Simulation summary

We ran RPBE on r²SCAN geometries on the Ge$_{\mathrm{Si}}$ defect in zirconium disilicide (ZrSi$_{2}$) (Cmcm) (most favorable crystallographically distinct site) (remark: not checked against measurements) and found that its solution energy of Ge relative to bulk Ge and bulk Si is 0.12 eV.